First-principles data

formula	symmetry	system	functional	result
PtSnTe	Pca2₁	temperature: 300	r²SCAN+rVV10	lattice thermal conductivity in its best direction at 300 K by the Boltzmann equation in r2SCAN 11.07 W/(m K); mean lattice thermal conductivity with one isotope of each element at 300 K by the Boltzmann equation in r2SCAN 10.42 W/(m K); share of the heat-carrying phonons' scattering that is by four-phonon collisions at 300 K by the Boltzmann equation in r2SCAN 3.5 %; free path beyond which half of the heat is carried at 300 K by the Boltzmann equation in r2SCAN 97.9 nm; lattice thermal conductivity along a at 300 K by the Boltzmann equation in r2SCAN 10.21 W/(m K); lattice thermal conductivity along b at 300 K by the Boltzmann equation in r2SCAN 9.28 W/(m K)
Zr₂MoN₂	I4/mmm	-	PBEsol	magnetic moment 0.00 μB/atom
SnP	R3m	-	r2SCAN	formation energy 0.03 eV/atom
PdSiS3	C2/m	(100) surface	r²SCAN+rVV10	surface energy 0.16 J/m2